- Mo deposition on an Mo(110) substrate by thermal ALD with sequential exposures to Mo(CO)6 and then CH3OH, doses: 10 Pa for 2 s then 100 Pa for 10 s, with 5 s purges: a mean-field microkinetic model on RPBE//rev-vdW-DF2 (worse than guessing on published processes) (remark: this model missed its lab check; the model has no sink for the precursor's carbon, so any that stays limits growth; saturation is unsure, as dense layers rebuild the surface; unlimited, CVD-like growth from an endless supply of gas, with solid C favoured) net Mo growth per cycle (100 °C) 330 atoms/nm², net Mo growth per cycle (200 °C) 60000 atoms/nm², net Mo growth per cycle (300 °C) 31000 atoms/nm²